First-principles data

Compound; Space group; Functional; Noncoplanar stabilization energy relative to the most stable coplanar or collinear spin configuration [meV per magnetic atom]; Angle between the nearest non-collinear spins [degrees]; net magnetization per magnetic atom after relaxation of the spin directions [Bohr magnetons]; net magnetization after relaxing the spin orientations [T]; Energy of the FM state above the lowest magnetic order (collinear or noncollinear) [meV per magnetic atom]
Mn4Ge; I4/m; DFT (r2SCAN); 0.0; 95; 0.00; 0.00; 198